Calculations on CaSnO$_{2}$ (R3m) with GGA-PBE yield an ε$_{s}$ of 16.3.

With GGA-PBEsol, we obtain for alpha-B (+1.5% [1$\bar{1}$00] uniaxial strain) an ε$_{s}$ of 9.7. Experiment gives unstrained B (phase not stated) a static permittivity of 12 (approximate value).

Calculations on AlN (at a pressure of 10 GPa) with GGA-PBEsol yield an ε$_{s}$ of 8.2. In the lab, AlN (hexagonal, P63mc) at ambient pressure shows a static permittivity of 8.9 (at 1 MHz).

With r²SCAN, we obtain for Li2HCl (R-3m) an ε$_{s}$ of 21.0.